First-principles data

We ran PBE0-D3(BJ)//ωB97X-D3(BJ) on the gas-phase electron-impact dissociative ionization MnF$_3$ + e⁻ → F⁺ + MnF$_2$ + 2e⁻ (remark: not checked against measurements) and found that its 0 K thermochemical threshold energy is 20.53 eV. We ran PBE0-D3(BJ)//ωB97X-D3(BJ) on the gas-phase dissociative electron attachment e⁻ + MoO(NH2) → MoO⁻ + NH2 (remark: not checked against measurements; a ground state's spin is unsure) and found that its 0 K thermochemical threshold energy is 2.99 eV. When the gas-phase ion-pair formation e⁻ + GaMeF → GaF⁺ + CH3⁻ + e⁻ is calculated with r2SCAN-D4//ωB97X-D3(BJ) (remark: not checked against measurements), the 0 K thermochemical threshold energy is 11.36 eV. We ran B2GP-PLYP-D3(BJ)//ωB97X-D3(BJ) on the gas-phase dissociative electron attachment e⁻ + In(SiMe3)Cl2 → In(SiMe3)Cl⁻ + Cl (remark: not checked against measurements) and found that its 0 K thermochemical threshold energy is 2.01 eV. We ran r2SCAN-D4//ωB97X-D3(BJ) on ion-pair production in the gas phase (e + SiFCl$_2$Br → SiFClBr⁺ + Cl⁻ + e) (remark: not checked against measurements) and found that its 0 K thermochemical threshold energy is 9.20 eV. When the gas-phase dissociative ionization e⁻ + IrMeF3 → IrF3⁺ + CH3 + 2 e⁻ is calculated with ωB97M-V//ωB97X-D3(BJ) (remark: not checked against measurements; includes a large, rough spin-orbit shift; a ground state's spin is unsure), the 0 K thermochemical threshold energy is 12.93 eV. We ran CCSD(T)//ωB97X-D3(BJ) on the gas-phase dissociative electron attachment e⁻ + GeHEt2 → GeHEt + C2H5⁻ (remark: not checked against measurements) and found that its 0 K thermochemical threshold energy is 2.22 eV. When e + ScCl$_3$(AsH$_3$) → Cl + ScCl$_2$(AsH$_3$)+ + 2e (dissociative ionization, gas phase) is calculated with r2SCAN-D4//ωB97X-D3(BJ) (remark: not checked against measurements), the 0 K thermochemical threshold energy is 11.53 eV. We ran B2GP-PLYP-D3(BJ)//ωB97X-D3(BJ) on the gas-phase dissociative ionization e⁻ + CrF4 → CrF3 + F⁺ + 2 e⁻ (remark: not checked against measurements) and found that its 0 K thermochemical threshold energy is 21.15 eV. When the gas-phase dissociative electron attachment e⁻ + MgMe(OH) → MgMe + OH⁻ is calculated with ωB97M-V//ωB97X-D3(BJ) (remark: not checked against measurements), the 0 K thermochemical threshold energy is 3.07 eV. When electron-impact ion-pair formation from gas-phase HfF$_4$(PH$_3$) producing HfF$_4$⁻ and PH$_3$⁺ is calculated with r2SCAN-D4//ωB97X-D3(BJ) (remark: not checked against measurements), the 0 K thermochemical threshold energy is 9.65 eV. We ran PBE0-D3(BJ)//ωB97X-D3(BJ) on the gas-phase dissociative ionization e⁻ + Te(tBu)F → Te(tBu)⁺ + F + 2 e⁻ (remark: not checked against measurements) and found that its 0 K thermochemical threshold energy is 11.41 eV.